Simulation summary

TiMoN (No. 129) / DFT (r2SCAN) / average Ti Bader charge: 1.74 e / average Mo Bader charge: 0.02 e / average N Bader charge: -1.77 e
CrP₂O₇ (No. 14) / r2SCAN+U / Cr 3d orbital occupancy per atom: 3.9 / band center ε_3d − E_VBM of occupied Cr states: -3.23 eV / P 3p orbital occupancy per atom: 1.1 / band center ε_3p − E_VBM of occupied P states: -5.65 eV / O 2p orbital occupancy per atom: 5.0 / band center ε_2p − E_VBM of occupied O states: -3.31 eV
Y4SiSeS2 (P2/m) / DFT (r2SCAN) / average imaginary part of the interband relative permittivity (800–2500 nm): 6.9
GaAlP₂ (No. 160) / DFT (r2SCAN) / dE_g/dP: -16.9 meV/GPa / calculated ∂E_g/∂(ln V): 1.50 eV / calculated slope of the minimum direct gap vs. ln(V/V_0): -5.24 eV / bulk modulus: 89.1 GPa